surface reaction between Zn(C2H5)* and IrCl3* giving Zn(C2H5)Cl* and IrCl2* on iridium (111); rev-vdW-DF2; TS Ir···Cl distance (bond cleavage) 2.56 Å; Zn-Cl bond length in the transition state (forming bond) 4.26 Å; TS imaginary mode frequency with a frozen slab (absolute value) 107 cm^-1; net Bader charge on the adsorbate in the activated complex -0.26 e; zero-point energy correction to the forward activation energy -0.03 eV
zincite (zinc monoxide), N_O–H_i center, charge 0, Cs symmetry, local vibrational mode: the 2nd highest of 3, a bend or wag of H across its bond to N; r2SCAN; H→D isotope shift of the defect's harmonic vibrational frequency -207.1 cm^-1; H/D wavenumber ratio in the harmonic approximation on deuteration of the defect 1.341; harmonic ¹⁴N → ¹⁵N isotope shift for the defect N atom -0.8 cm^-1
Si–N bond-breaking reaction between HF and Si(NH2)2F-NHSiH3 (silicon nitride in the cluster approximation) under aqueous conditions, 2 additional explicit water molecules, 1 M etchant, associative mechanism; r2SCAN-D4/SMD//B3LYP-D4 (remark: this method missed its lab check; in ωB97M-V/SMD it lies below a neighboring minimum, so is no barrier from that side); ΔG of TS1 for Si-F bond formation at 25 °C with respect to the separate reactants 16.6 kJ/mol; Gibbs free energy of TS3 (H transfer) relative to the separated reactants at 25 °C -49.5 kJ/mol
carbon interstitial in the subsurface region of Mo(110), 1.8 C atoms/nm², lowest-energy site within 2.15 Å below the surface; rev-vdW-DF2; C z-coordinate relative to the top atoms of the clean slab (positive towards vacuum) -0.80 Å; minimum C–Mo interatomic distance 1.95 Å; Bader charge on C -1.35 e